Simulation summary

According to r2SCAN+U, triclinic Rb2YNp3O12 (rubidium yttrium neptunium oxide) (P-1) has a mean net atomic charge of Rb from Bader analysis of 0.92 e, a mean net atomic charge of Y from Bader analysis of 2.30 e, a mean net atomic charge of Np from Bader analysis of 2.91 e and a mean net atomic charge of O from Bader analysis of -1.07 e. At the r²SCAN level, BaSrO2 (R-3m) shows a principal component of the electric field gradient at the barium site of -7.03 ×10²¹ V/m², an asymmetry parameter η of the Ba EFG tensor of 0.00, a Ba quadrupolar coupling constant CQ (absolute value) of 40.1 MHz, a highest pure quadrupole resonance frequency of barium of 20.1 MHz, a principal component of the electric field gradient at the strontium site of 2.73 ×10²¹ V/m² and an asymmetry parameter η of the Sr EFG tensor of 0.00. According to r²SCAN, HfZrRhCu (F-43m) has a n(Hf 5d) per atom summed over filled states of 3.0, an occupied Hf 5d band center relative to the Fermi level of -2.67 eV, a n(Zr 4d) per atom summed over filled states of 3.1, an occupied Zr 4d band center relative to the Fermi level of -2.57 eV, a n(Rh 4d) per atom summed over filled states of 8.3 and an occupied Rh 4d band center relative to the Fermi level of -3.32 eV. According to r²SCAN, monoclinic Cd2TeO5 (C2/c) has a ΔE_hull of 13 meV per atom, a cohesive energy of 3.58 eV/atom, a theoretical density of 6.97 g/cm3 and a formation energy E_f calculated with spin–orbit coupling (SOC) of -1.244 eV/atom. At the r2SCAN shifted to the HSE06 gap level, La2BiF11 (Ibam) shows a refractive index na at 589 nm of 1.59, a RI at 589 nm (along b) of 1.57 and a refractive index nc at 589 nm of 1.52. According to r²SCAN, YRhSn2 (Cmcm) has a spectral position of the reflectivity minimum of 440 nm and a reflectance R(λ_dip) of 43 %. According to r²SCAN, BiCu3O6 (Cmmm) has a B0 of 164 GPa. According to r²SCAN, cubic Hf-Au-Zn compound HfAuZn2 (F-43m) has a plasma frequency of 5.64 eV, a r.m.s. Fermi speed of 8.41 ×10⁵ m/s and an electrical resistivity times electron MFP of 13.1 ×10⁻¹⁶ Ω m². At the r²SCAN level, orthorhombic Y4AuC2 (yttrium gold carbide) (Cmcm) shows a D(EF) with spin-orbit interaction of 0.48 per eV per atom. At the r²SCAN level, Bi2MgInO6 (R3) shows a B0 of 117 GPa. At the r2SCAN+U level, orthorhombic Co2K3Cl2F5 (Imm2) shows an average atomic basin volume of potassium from Bader analysis of 18.0 Å³, an average atomic basin volume of cobalt from Bader analysis of 9.4 Å³, an average atomic basin volume of chlorine from Bader analysis of 30.5 Å³ and an average atomic basin volume of fluorine from Bader analysis of 13.7 Å³. At the r2SCAN+rVV10 level, triclinic C13H11NO3S (P-1) shows a S quadrupolar coupling constant CQ (absolute value) of 35.1 MHz and a highest pure quadrupole resonance frequency of sulfur of 19.9 MHz.